DFT results

single W adatom at a step along the close-packed direction of W(110); r²SCAN+rVV10 (remark: the slab's magnetism may be an artefact); first-neighbour W distance at the step foot 2.42 Å; Bader charge at the step's foot -0.19 e; magnitude of the Hirshfeld-partitioned spin moment at the step foot 0.00 μ_B